[PET-OMat-S (machine-learned potential)] trigonal TiNbCN (P3m1): formation energy per atom = -0.75 eV per atom
[optB88-vdW] MoTe4Br (P-1), Cl substituting for Te (site 3 of 4), 1 in 16 (remark: doubtful): total spin magnetic moment of the cell = 0.998 Bohr magnetons
[MACE-MPA-0+D3(BJ) (machine-learned potential)] triclinic Y2Ga2AlInN6 (P1): formation energy per atom = -1.00 eV per atom
[PET-OMAD-S (machine-learned potential)] orthorhombic MoPt2 (Immm): formation energy per atom = -0.40 eV per atom